According to r2SCAN+rVV10, layered hexagonal (held flat) ZnS with Mg on 16.7% of the cation sites (stress-free, one quasi-random Zn40Mg8S48 cell) (remark: not checked against measurements) has a ΔE vs. wurtzite (B4) of 300.0 meV per formula unit.
According to DFT (PBEsol), H on Sb's site in zinc-blende GaSb (F-43m) (neutral, H relaxed off the site, like an interstitial beside a vacancy) (remark: its small supercell probably lowers the symmetry; from a small supercell, whose images affect the defect strongly) has a d(H–Ga) for the nearest Ga atom among the neighbours of H and of its original site of 1.61 Å, a H–Ga distance for the 2nd nearest Ga atom among the neighbors of H and of its initial site of 2.81 Å, a hydrogen–gallium separation (3rd closest Ga atom neighbouring H or its initial position) of 2.82 Å, a distance r(H–Ga) to the 4th nearest Ga (counting atoms neighbouring H or its site before relaxation) of 3.43 Å and an interatomic distance from H to each of its 2 nearest Sb among the neighbours of H and of its original site of 3.50 Å.